Calculated properties

Crystal; Space group; Method; Formation energy [eV atom⁻¹]
CaCu15ZnGa15Te32; P1; r2SCAN; -0.38